MoAs2 (space group C2/m), Ca substituting for Mo, 1 in 12 by PBEsol -> density of states within about 0.4 eV of the Fermi energy 0.389 states/eV per atom
TiV3In2C2 (space group P3m1), Ta substituting for Ti, 1 in 4 by mBEEF -> density of states within about 0.4 eV of the Fermi energy 0.607 states/eV per atom
rhombohedral Ti3Ta2Al2C3 (space group R3m, No. 160), Sn_Al (next to 6 Al, 3 Ta and 3 Ti), 1 in every 8 substituted by r2SCAN -> density of states within about 0.4 eV of the Fermi energy 0.330 states/eV per atom
rhombohedral Ba2Pd3In (space group R-3m, No. 166), In_Ba⁰, simulation box of 24 atoms by LDA -> density of states within about 0.4 eV of the Fermi energy 0.497 states/eV per atom